Computed values

The reaction HCl(g) → HCl(surface, split or whole) on α-quartz SiO2(10-10) with 7.6 vicinal silanols per nm², after adsorbing 6.1 HCl per nm² (1.31 nm² cell) was studied in RPBE//r2SCAN+rVV10 (remark: not checked against measurements), where its mean ΔE_rxn from zero up to this coverage equals -0.01 eV and its average reaction energy from 4.6 per nm² to this coverage equals 0.04 eV.

Within HSE06, Pb_Ga in wurtzite gallium nitride (P6_3mc) (charge 0, spin 1/2, about C3v symmetry, nucleus: Ga with 4 N at 1.95 to 1.96 Å, 2.92 Å from the atom with the most spin) (remark: the isotropic part lacks core polarization) is found to have a principal value of A(⁶⁹Ga) closest to zero of -6.20 MHz, an intermediate-magnitude principal value of the ⁶⁹Ga hyperfine tensor of -7.63 MHz and a principal value of A(⁶⁹Ga) with the greatest magnitude of -7.63 MHz.

Within optB88-vdW on rev-vdW-DF2 geometries, an ordered monolayer of the amine C6H7N (R-NH2 → RNH2*, R = phenyl) on bare Ni(111) surface (3.21 molecules per square nanometre, with 1 in the computational cell) (remark: not checked against measurements; noisy by about 0.05 eV) is found to have a work function of the unfunctionalized surface of 5.38 eV.

the aqueous equilibrium [Bi(C2H7O7P2)(H2O)7]²⁺ ⇌ [Bi(C2H6O7P2)(H2O)6]⁺ + H2O + H⁺ (ligand, in any protonation state: 1-hydroxyethane-1,1-diphosphonate) was studied in PBE0-D3(BJ)/SMD//B3LYP-D4 with no outer waters and a literature proton hydration energy (remark: the same calculation in ωB97M-V/SMD missed its lab check; the method's mean absolute error on like measurements is 4.1 log units), where its pK_a at 25 °C equals -2.4.

Within HSE06, Ag_Mg in rutile magnesium fluoride (P4_2/mnm) (remark: this charge state isn't settled) is found to have a nearest-neighbour distance d_NN of Ag (neighbour: F), charge +1 of 2.03 Å, a displacement of Ag from the lattice site in charge state +1 of 0.00 Å, a nearest-neighbour distance d_NN of Ag (neighbour: F), charge 0 of 2.03 Å, a displacement of Ag from the lattice site in charge state 0 of 0.01 Å, a nearest-neighbour distance d_NN of Ag (neighbour: F), charge -1 of 2.22 Å and a displacement of Ag from the lattice site in charge state -1 of 0.02 Å.

CH3CH(CH3)OH* → CH3CH(CH2)OH* + H* on Cp-precovered Rh(111) (1.9 Cp/nm²) (1.57 nm² of surface per periodic cell) was studied in RPBE//rev-vdW-DF2 (remark: the reactant is unbound in this method, so this means little), where its forward barrier E_a,fwd, referenced to the adsorbed reactant equals 1.20 eV.

Within harmonic transition-state theory on RPBE//rev-vdW-DF2, the reaction Ru(CH2CHCHCH2)(PhEt)* → Ru(cyclo[C(CHCH3)CHCHCHCHCH])(CH2CHCHCH2)* + H* on Ru(0001) (PhEt: ethylbenzene) (remark: the barrier may be far too high, as the path may not begin at the reactant's lowest pose) is found to have a common logarithm of the reaction probability per molecule striking the surface from the gas at 300 °C of -5.5.

interstitial H near the interface of pseudomorphic Ge on Si(001) (5.8 Å into the Ge from interface 1, bonded to 2 Ge at charge +1, bonded to 1 Ge at charge -1) was studied in r2SCAN (remark: one site in one model; shallow levels aren't counted), where its defect charge stable across the Ge bandgap equals -1 e.

Within HSE06 on r2SCAN+rVV10 geometries, t-phase Hf0.5Zr0.5O2 (P42/nmc) anion-doped with S on 6.25% of the anion sublattice (0 GPa, Hf16Zr16O60S4 quasirandom supercell, single configuration) (remark: not checked against measurements; the tetragonal cell is distorted, and is tetragonal only on average) is found to have a HOMO offset relative to the polar orthorhombic Pca2_1 phase, with levels aligned at the anions of 0.41 eV and a conduction band minimum relative to that of the polar Pca21 phase (aligned at the anions) of 0.15 eV.

Ge on Al's site in alpha-Al2O3 (R-3c) (net spin 1 μB at charge 0 and 0 μB at charge -1) was studied in HISS (remark: one charge is never the lowest (negative U)), where its total mass-weighted distortion ΔQ (0/-1) equals 2.14 amu^½ Å and its ΔR_max between charge states 0 and -1 equals 0.18 Å.

Within binary-encounter-Bethe (BEB) theory on Hartree-Fock orbitals with an ωB97M-V threshold, gaseous BMe2(NMe2) (name: (dimethylamino)dimethylborane) (remark: this method missed its lab check) is found to have a peak electron-impact total ionization cross section (TICS) of 15.4 Å².

Within rev-vdW-DF2//r2SCAN+rVV10, the removal of one surface atom as Ag(g) on S adsorbed on clean Ag(111), coverage 1.2 nm⁻² (simulation cell with a 0.86 nm² cross-section parallel to the surface) (remark: not checked against measurements; an upper bound) is found to have a lowest removal energy found among the sites, with any ligands supplied by the surface of 3.01 eV.

Within r2SCAN, a Zn atom (bonded to 5 O and 1 H; to 6 O without the defect; 1.72 Å from the defect) at interstitial H (charge -1; as H on metal; nearest metals Zn at 1.7 Å, Zn at 1.7 Å, Zn at 2.6 Å, Zn at 2.7 Å and Zn at 2.9 Å) in amorphous In-Zn oxide (In:Zn = 1:2) (remark: not checked against measurements; a learned potential made the glass; usually not the lowest form at this charge; includes a lasting rearrangement of the glass; without the cell's charged background, about 0.2 eV higher per unit of positive charge; with the core hole its sign may differ) is found to have an initial-state contribution to the Zn 1s binding energy shift from the average over Zn atoms in the defect-free film of 0.19 eV and a Zn 1s binding energy shift in the initial-state approximation, relative to the same atom without the defect of 0.23 eV.

P_W in free-standing monolayer 2H-WS2 was studied in dielectric-dependent range-separated hybrid r2SCAN (remark: such values missed their lab check), where its (+/0) defect level above the top of the valence band equals 0.53 eV, its (+/0) defect level below the bottom of the conduction band equals 2.39 eV, its (+1/0) transition level referenced to vacuum equals -5.90 eV, its (0/-) defect level above the top of the valence band equals 1.51 eV, its (0/-) defect level below the bottom of the conduction band equals 1.41 eV and its (0/-1) transition level referenced to vacuum equals -4.92 eV.

Within r2SCAN+rVV10, the reaction Si-N-H* + WF6 → Si-N-WF5* + HF (next cycle's ligand exchange; following N-H* + SiCl4 → N-SiCl3* + HCl and then N-SiCl3* + NH3 → N-SiCl2(NH2)* + HCl and then N-SiCl2(NH2)* + NH3 → N-SiCl(NH2)2* + HCl and then N-SiCl(NH2)2* + NH3 → N-Si(NH2)3* + HCl; the grafted Si is bonded to one NH of the surface) on NH2/NH-terminated β-Si3N4(0001) (6.0 and 6.0 nm⁻², respectively) (calculated in a cell of 1.50 square nanometers) is found to have a highest occupied level of the slab relative to the vacuum level before the reaction of -4.33 eV, a vacuum-aligned lowest empty level of the slab before the surface reaction of -0.68 eV and a change in outward dipole moment per cell from the initial surface to the transition state of -0.57 e Å.

Within CCSD(T) with measured sublimation enthalpies, the reaction 2 Zn(C2H5)2(g) + WO2Cl2(g) → W(s) + 2 Zn(C2H5)Cl(g) + C2H4(g) + 2 CO(g) + 3 H2(g) is found to have a reaction enthalpy ΔH at T = 298 K of 2.12 eV.

A Ga atom (bonded to 4 O; 3.81 Å from the defect) at an O vacancy with one H 2.9 Å away (charge -1; as H on metal; the missing O was bonded to 1 In, 1 Ga and 2 Zn; the metals nearest to the vacant site are Ga at 1.7 Å, In at 1.9 Å, Zn at 2.2 Å, Zn at 2.3 Å and In at 3.6 Å) in non-crystalline In–Ga–Zn oxide with [In]:[Ga]:[Zn] = 3:2:1 was studied in LAK on r2SCAN geometries (remark: such values missed their lab check; a learned potential made the glass; it may ionize in a larger cell; metals trap two of the electrons, and in HSE06 such forms are almost never as stable as charge +1; the sign means little, as η is near 1), where its ⁷¹Ga C_Q equals -11.5 MHz.

Within PBEsol on r2SCAN geometries, an interstitial Ta impurity in hydrogenated silicon nitride dielectric (amorphous SiN:H, [H] = 20 at.%) (defect charge +3, E_F at mid-gap, mean over cells (lowest-energy site in each)) (remark: not checked against measurements; the glass is a bond-switching model; the glass settled further in some cells; this method may prefer other sites) is found to have an E_sol (ref. bulk Ta) of 4.63 eV and an insertion energy relative to an isolated Ta atom of -4.30 eV.

Within HSE06, oxygen vacancy in amorphous In–Sn–O (In:Sn = 1:1) (O environment 1In + 2Sn, 3-site mean, E_F at the conduction band edge, with respect to ½O2) (remark: a learned potential made the glass; not checked against measurements; some of its traps are shallow in r2SCAN, and may ionise in a larger cell) is found to have a formation energy of the defect in the 0 charge state of 3.04 eV.

An H atom (neighbours In at 1.79 Å (which has 4 O), Zn at 1.88 Å (3 O); nearest O at 2.38 and 2.39 Å) at an O vacancy holding one H (charge -1; as H on metal; the missing O was bonded to 1 In, 2 Ga and 1 Zn; nearest metals Ga at 1.6 Å, Ga at 1.6 Å, Zn at 2.1 Å, In at 2.1 Å and In at 3.7 Å) in non-crystalline In–Ga–Zn oxide with [In]:[Ga]:[Zn] = 2:1:1 was studied in HSE06 on r2SCAN geometries (remark: such values missed their lab check, which had only other elements; a learned potential made the glass; it may ionize in a larger cell; metals trap two of the electrons, and in HSE06 such forms are almost never as stable as charge +1), where its ²H C_Q equals 0.071 MHz and its asymmetry η_Q of the quadrupole coupling tensor equals 0.09.

tellurium-doped diamond (Fd-3m, 0.781% of C sites substituted, 1.4×10²¹ cm⁻³) (ordered neutral dopants, r2SCAN lattice parameters of the pristine host, site symmetry 3m, spin-orbit coupling neglected) was studied in r2SCAN (remark: not checked against measurements; another form is close in energy, and other methods may prefer it), where its computed mean energy of the Te p level in the gap above the valence band edge equals 3.66 eV, its computed tellurium p gap-level bottom, from the VBM equals 3.37 eV, its computed upper bound of the Te p-derived gap state, referenced to the valence band edge equals 3.84 eV, its occupation of the in-gap Te p state equals 100 % and its percentage of the Te p defect level within the gap projected onto Te equals 35 %.

Within r2SCAN+rVV10, the tetragonal SrTiO3(001) surface with SrO termination, bare to begin with, plus 2.5 adsorbed HF per nm² (simulation cell with a 1.21 nm² cross-section parallel to the surface) (remark: from a provisional projection) is found to have a mean ICOHP in the starting surface of the strontium–oxygen back bonds that remain intact, surface Sr subsequently bonded to 1 added F of -0.63 eV and a post-modification mean ICOHP of surviving back bonds to O at surface Sr bonded to 1 added F of -0.56 eV.

Within r2SCAN, chlorine trapped by the niobium vacancy in Nb2N (diniobium nitride) (P-31m) (5 Nb and 4 N around the chlorine atom) is found to have a shortest chlorine-niobium distance of 2.43 Å, a shortest chlorine-nitrogen distance of 2.58 Å and a d(Cl–V_Nb) with the vacancy at the nearest ideal Nb site of 1.01 Å.

Within harmonic transition-state theory on rev-vdW-DF2, the decomposition of SiH4* to SiH3* + H* over silicon-terminated CoSi2(111) with preadsorbed chlorine (9.9 atoms/nm²) (1.12 nm² of surface per periodic cell) (remark: this method missed its lab check on clean surfaces' barriers; the layer has a lower arrangement that the search missed; the surface itself rearranges; the layer rearranges into a higher form than its reference, and a lower one may exist; may include a further rebuilding of the surface) is found to have a log10 γ (reaction probability per gas-phase collision with the surface, no blocking by the layer, 300 °C) of -13.5.